Simulation summary

an O vacancy with added N near the interface of amorphous Al2O3 on amorphous InGaZnO4, 2.0 Å into the amorphous Al2O3 from interface 1; DFT-HSE06 (remark: one site in one model); total spin magnetization in charge state +2: 1 μ_B; nearest-neighbour distance of the N atom (N–O), q = +2: 1.336 Å; IAO-based partial atomic charge on N at total charge +2: -0.37 e; largest Hirshfeld atomic magnetic moment, on N, in charge state +2: 0.58 μ_B
Re on W's site beside a vacancy of Se in free-standing monolayer 2H-WSe2; DFT-HSE06 (remark: such sites, shapes and spins missed their lab check); net magnetic moment from spin at q = +1: 0.0 μ_B; distance from Re to the nearest Se atom, charge state q = +1: 2.46 Å; Bader net charge on rhenium in charge state +1: 0.46 e; net magnetic moment from spin at q = 0: 1 μ_B; distance from Re to the nearest Se atom, charge state q = 0: 2.48 Å; Bader net charge on rhenium in charge state 0: 0.52 e
potassium adatom on free-standing single-layer 1T-ZrS2; DFT-HSE06 (remark: such sites, shapes and spins missed their lab check); net magnetic moment from spin at q = +1: 0.0 μ_B; distance from K to the nearest S atom, charge state q = +1: 3.19 Å; K atom height h relative to the outer atomic plane of the sheet at charge +1: 2.41 Å; Bader net charge on potassium in charge state +1: 0.92 e
O vacancy with an extra NH near the interface between amorphous InGaZnO4 and its amorphous SiO2 overlayer (structural model 2), 5.7 Å deep in a-SiO2, measured from interface 2; DFT-HSE06 (remark: one site in one model); total spin magnetization in charge state 0: 0.00 μ_B
O vacancy near the (1-100)-oriented 4H-SiC/SiO2 interface, a-SiO2 side, 1.2 Å from interface 2, site with 2 Si nearest neighbors; DFT-HSE06 (remark: one site in one model; the defect moves or rebonds away from this site); total spin magnetization in charge state -2: 0.00 μ_B; minimum silicon–silicon separation across the vacancy in the -2 charge state: 2.49 Å
individual Ar atom on a suspended single-layer h-BN membrane with an isolated nitrogen monovacancy, the relaxed defect's two sides differ, and one is called the upper, in its physisorption well on the upper side; r2SCAN+rVV10; total magnetization: 1 μ_B
dangling bond on an N atom bonded to three Ga, near SiO2/polar-GaN interfaces, 1.0 Å deep in GaN, interface 2, N-face (000-1) GaN/SiO2; DFT-HSE06 (remark: one site in one model); total spin magnetization in charge state 0: 1 μ_B; nearest-neighbour distance of the N atom (N–Ga), q = 0: 1.92 Å; IAO-based partial atomic charge on N at total charge 0: -0.57 e; largest Hirshfeld atomic magnetic moment, on N, in charge state 0: 0.76 μ_B
As substituting for Se in free-standing monolayer 2H-MoSe2; DFT-HSE06 (remark: the spin is unsure; such sites, shapes and spins missed their lab check); net magnetic moment from spin at q = +1: 2 μ_B
Si_DB (three Si neighbors) in the vicinity of the interface between N-containing SiO2 and Si(001), 1.4 angstroms inside the silicon from interface 1; DFT-HSE06 (remark: one site in one model); total spin magnetization in charge state -1: 0.00 μ_B; shortest bond length of the Si atom, to Si, charge state -1: 2.367 Å; IAO-based partial atomic charge on Si at total charge -1: -0.30 e
near-interface C dangling bond (three C–Si back bonds) in Al2O3/4H-SiC(0001) after F addition, distance from interface 2 1.0 Å, within 4H-SiC, (000-1) C-face in contact with Al2O3; DFT-HSE06 (remark: one site in one model); total spin magnetization in charge state -2: 0.00 μ_B; nearest-neighbour distance of the F atom (F–C), q = -2: 1.455 Å; IAO-based partial atomic charge on F at total charge -2: -0.31 e
a Ge dangling bond (backed by three Ge) near the interface of nitrided GeO2 on Ge(001), 0.9 Å into the Ge from interface 1; DFT-HSE06 (remark: one site in one model); total spin magnetization in charge state -1: 0.00 μ_B; shortest bond length of the Ge atom, to Ge, charge state -1: 2.469 Å; IAO-based partial atomic charge on Ge at total charge -1: -0.12 e
Si dangling bond (backed by two Si and one O) with added H near the interface of La-doped HfO2/SiO2 on Si(001), 0.5 Å below the upper SiO2/Si(001) interface (interface 1), in the Si; DFT-HSE06 (remark: one site in one model); total spin magnetization in charge state 0: 0.00 μ_B
V_O + 2 F near the a-Al2O3/a-InGaZn4O7 interface, 2.2 Å deep in a-InGaZn4O7, measured from interface 1; DFT-HSE06 (remark: one site in one model); total spin magnetization in charge state 0: 0.00 μ_B
Rh substituting for Mo in free-standing monolayer 2H-MoS2; DFT-HSE06 (remark: such sites, shapes and spins missed their lab check); net magnetic moment from spin at q = 0: 1 μ_B; distance from Rh to the nearest S atom, charge state q = 0: 2.27 Å; Bader net charge on rhodium in charge state 0: 0.34 e; net magnetic moment from spin at q = -1: 0.0 μ_B; distance from Rh to the nearest S atom, charge state q = -1: 2.27 Å; Bader net charge on rhodium in charge state -1: 0.34 e
S atom occupying the N lattice site of a freestanding h-BN single layer; DFT-HSE06 (remark: such sites, shapes and spins missed their lab check); net magnetic moment from spin at q = +1: 0.0 μ_B; distance from S to the nearest B atom, charge state q = +1: 1.86 Å; Bader net charge on sulfur in charge state +1: -1.27 e; net magnetic moment from spin at q = 0: 1 μ_B; distance from S to the nearest B atom, charge state q = 0: 1.90 Å; Bader net charge on sulfur in charge state 0: -1.40 e
in-layer tungsten interstitial in freestanding single-layer 2H-WS2 biaxially compressed by 2%; DFT-HSE06 (remark: the same atoms are lower as another defect; such sites, shapes and spins missed their lab check); net magnetic moment from spin at q = +1: 1 μ_B; net magnetic moment from spin at q = 0: 0.0 μ_B; net magnetic moment from spin at q = -1: 1 μ_B
Al_Ga-H complex near the a-Al2O3/a-InGa3Zn2O8 interface, 0.3 Å deep in a-InGa3Zn2O8, measured from interface 1; DFT-HSE06 (remark: one site in one model); total spin magnetization in charge state +1: 0.00 μ_B
interstitial H at the interface between SiO2 and Si0.75Ge0.25(110) strained to the Si lattice, 0.1 Å into the Si0.75Ge0.25 from interface 2, bonded to 1 O at charge +1, bonded to 1 Si at charge -1; DFT-HSE06 (remark: one site in one model); total spin magnetization in charge state 0: 1 μ_B; nearest-neighbour distance of the H atom (H–Si), q = 0: 1.499 Å; IAO-based partial atomic charge on H at total charge 0: -0.14 e; largest Hirshfeld atomic magnetic moment, on Si, in charge state 0: 0.34 μ_B
O vacancy near the interface of orthorhombic Hf0.5Zr0.5O2(100) on amorphous SiO2, a-SiO2 side, 2.1 Å from interface 2, site with 2 Si nearest neighbors; DFT-HSE06 (remark: one site in one model); total spin magnetization in charge state 0: 0.00 μ_B; minimum silicon–silicon separation across the vacancy in the 0 charge state: 2.41 Å
O vacancy next to 2 substitutional N on 2 neighboring O sites, near the interface of amorphous HfO2 on amorphous In3GaZn2O8, 0.5 Å deep in a-In3GaZn2O8, measured from interface 1; DFT-HSE06 (remark: one site in one model; the defect moves or rebonds away from this site); total spin magnetization in charge state +4: 0.00 μ_B
O vacancy with added 2 H near the interface of HfO2/SiO2 on Si0.75Ge0.25(001) strained to Si, 0.1 Å deep in amorphous SiO2, taking interface 1, its contact with the top (001) face of Si0.75Ge0.25, as the origin; DFT-HSE06 (remark: one site in one model); total spin magnetization in charge state 0: 0.00 μ_B
V_O defect in the interface region of a-Al2O3 on a-In3GaZn2O8, a-Al2O3 side, 0.4 Å from interface 1, site with 3 Al nearest neighbors; DFT-HSE06 (remark: one site in one model); total spin magnetization in charge state 0: 0.00 μ_B; minimum aluminum–aluminum separation across the vacancy in the 0 charge state: 2.70 Å
Al adsorbed on free-standing single-layer 2H-MoTe2; DFT-HSE06 (remark: such sites, shapes and spins missed their lab check); net magnetic moment from spin at q = +1: 0.0 μ_B; distance from Al to the nearest Te atom, charge state q = +1: 2.94 Å; Al atom height h relative to the outer atomic plane of the sheet at charge +1: 2.06 Å; Bader net charge on aluminum in charge state +1: 0.75 e; distance from Al to the nearest Te atom, charge state q = 0: 2.86 Å; Al atom height h relative to the outer atomic plane of the sheet at charge 0: 1.95 Å
an O vacancy near the interface of Al2O3 on cation-terminated In0.5Ga0.5As(001), 0.8 Å into the amorphous Al2O3 from interface 2, the lower cation-terminated (001) face of In0.5Ga0.5As against Al2O3, at a site bonded to 1 Al + 1 Ga + 1 In; DFT-HSE06 (remark: one site in one model); total spin magnetization in charge state +1: 1 μ_B; smallest Al-In spacing across the vacancy for defect charge +1: 3.29 Å; largest Hirshfeld atomic magnetic moment, on In, in charge state +1: 0.35 μ_B